r2SCAN+rVV10 gives F2 adsorbed on α-cristobalite SiO2(101) with 2.4 OSiMe3 and 2.4 OH per nm² (coverage 0.61 per nm², reacted: split into F (on Si) and CH3F (with CH3 from the surface, unbound), 1 F-F bond opened) (remark: not checked against measurements; one of several forms of this termination; other products may be lower) a reactive adsorption energy from the gas (negative if exothermic) of -6.67 eV. DD-r2SCAN gives a vacancy of Si in diamond cubic Si (Fd-3m) (in its lowest form at each charge) a lowest principal value of the elastic dipole (positive if it expands the crystal) (charge +1, Fermi level at the valence band top) of -7.9 eV, a middle principal value of the elastic dipole (positive if it expands the crystal) (charge +1, Fermi level at the valence band top) of -7.9 eV and a highest principal value of the elastic dipole (positive if it expands the crystal) (charge +1, Fermi level at the valence band top) of 1.7 eV. r2SCAN+rVV10//rev-vdW-DF2 predicts that Si2H6 adsorbed on Mo(111) (remark: the same calculation in rev-vdW-DF2 missed its lab check on binding energies; some starts fell apart, so it may be short-lived) has a harmonic free energy of adsorption at 10 Pa (200 °C) of -1.10 eV, a harmonic free energy of adsorption at 10 Pa (300 °C) of -0.84 eV and a harmonic free energy of adsorption at 10 Pa (400 °C) of -0.58 eV. r2SCAN+rVV10 predicts that the polar Pca2₁ phase of ZrO2 with 3.12 cat.% Sr and compensating vacancies on 1.56% of O sites ((001) film at +3% biaxial strain, one quasi-random Zr31SrO63 cell, uniform polarization reversal with the polar and spacer layers swapping roles) (remark: not checked against measurements) has an energy of the reversed state relative to the start, with the dopants left in place of 9.8 meV per formula unit and a spontaneous polarization (half the charge switched along c) of 35.9 μC/cm². optB88-vdW//rev-vdW-DF2 predicts that Hf(NH)I2 adsorbed on Hf/N-terminated HfN(100) (remark: the same calculation in rev-vdW-DF2 missed its lab check; the program warned about an electronic state) has a formation energy (against Hf(s), HI(g), NH3(g) and H2(g)) of -6.28 eV. transition-state theory with Eckart tunneling on PBE0-D3(BJ)//ωB97X-D3(BJ) predicts that ZrCl4 + HI → ZrCl3I + HCl (gas-phase protonolysis) (remark: the same calculation in ωB97M-V missed its lab check on rates) has a log10 of the rate constant in cm³ molecule⁻¹ s⁻¹ (100 °C, high-pressure limit) of -16.1, a log10 of the rate constant in cm³ molecule⁻¹ s⁻¹ (200 °C, high-pressure limit) of -15.4, a log10 of the rate constant in cm³ molecule⁻¹ s⁻¹ (300 °C, high-pressure limit) of -14.8 and a log10 of the rate constant in cm³ molecule⁻¹ s⁻¹ (400 °C, high-pressure limit) of -14.4. RPBE//rev-vdW-DF2 gives H2 adsorbed on the (111) face of iridium with an existing adlayer of 1.9 acac/nm² (1.61 nm² cell, acac: acetylacetonate) (remark: the same calculation in rev-vdW-DF2 missed its lab check on clean surfaces; an adsorbed state may be short-lived) an adsorption energy (negative if bound) of 0.02 eV. HSE06 on r2SCAN geometries predicts that an O atom (bonded to 3 Ga and 1 Zn; 2.90 Å from the defect) at an O vacancy (charge 0; the missing O was bonded to 3 Ga; nearest metals Ga at 1.6 Å, Ga at 1.8 Å, Ga at 2.4 Å, Zn at 2.7 Å and Ga at 3.5 Å) in amorphous In-Ga-Zn oxide (In:Ga:Zn = 1:2:1) (remark: such values missed their lab check; a learned potential made the glass) has a quadrupole coupling C_Q of ¹⁷O of 2.89 MHz. r2SCAN meta-GGA predicts that La-doped tetragonal (P42/nmc) Hf0.5Zr0.5O2 with La on 6.25% of cation sites and compensating vacancies on 1.56% of O sites (clamped to the polar phase's (111) plane at -1% biaxial strain, in its own lowest orientation, one quasi-random Hf15Zr15La2O63 cell) (remark: the same calculation in r2SCAN+rVV10 missed its lab check; the tetragonal cell is distorted, and is tetragonal only on average) has a mean static permittivity (at fixed strain) of 38.3, a static permittivity normal to the film (at fixed strain, with its fourfold axis at about 55° to the film's normal) of 33.8, a lowest principal static permittivity (at fixed strain) of 21.3, a middle principal static permittivity (at fixed strain) of 39.0 and a highest principal static permittivity (at fixed strain) of 54.6. r2SCAN meta-GGA predicts that an excess hydrogen atom in a-Ti60Ni40 (in one cell, at the most stable site, with nearby atoms Ti 1.89, Ti 1.90, Ti 1.90, Ti 1.94 Å away) (remark: a learned potential made the glass) has a Bader charge of H of -0.88 e, a rough partial volume of H of 1.5 Å³, a change in the cell's magnetic moment on adding H of -0.46 μB and a largest displacement of a host atom (one of Ti) of 0.06 Å. PBE0-D3(BJ)/SMD//B3LYP-D4 gives the solution-phase reaction H2O + SiH(GeH3)3 → Si(OH)(GeH3)3 + H2 (solvent: water) (undissociated molecules at 1 mol/L in pure water, no explicit solvent) (remark: checked against only a few measurements) a Gibbs energy of reaction at 25 °C of -31.9 kJ/mol. r2SCAN+rVV10//rev-vdW-DF2 gives Si2Cl6 adsorbed on δ-Ni2Si(100) (b < a < c setting) with Ni termination (remark: the same calculation in rev-vdW-DF2 missed its lab check) an adsorption energy (negative if bound) of -1.34 eV and a formation energy (against HCl(g), SiH4(g) and H2(g)) of -6.26 eV.